1. N_O defect near the interface between amorphous SiO2 and the amorphous InGaZnO4 beneath it, 1.3 Å deep in the a-SiO2 layer measured from interface 1, bonded to 2 Si and 1 Zn: HSE (remark: one site in one model; this method missed its lab check) E(+1/0) − EV, with EV of amorphous InGaZnO4 0.97 eV, trap level (+1/0) below EC of a-InGaZnO4 1.66 eV, E(+1/0) − EV, with EV of amorphous SiO2 1.43 eV, trap level (+1/0) below EC of a-SiO2 6.04 eV, E(0/-1) − EV, with EV of amorphous InGaZnO4 1.91 eV, trap level (0/-1) below EC of a-InGaZnO4 0.71 eV
2. V_O with 2 N substituting for 2 adjacent O, near the amorphous Al2O3/amorphous InGaZnO4 interface, 0.4 Å from interface 2 on the amorphous Al2O3 side: r²SCAN (remark: one site in one model; a metastable level in HSE06; involves a charge at which two N have bonded as N2 or its anion; a nearby site is lower; a lower state of another sort isn't counted; includes a wider rearrangement of the stack; an unsure charge correction; the same calculation in HSE06 missed its lab check) E(+5/+4) − EV, with EV of amorphous InGaZnO4 1.40 eV